Computed values

## In2GaAlP2As2 [Pm], Pm order with 46% unlike pairs
DFT (r2SCAN) results
remark: doubtful: it includes the strain energy of another functional's geometry
energy measured from that of the Pm ordering with an unlike-pair fraction of 62%: 20.82 meV/atom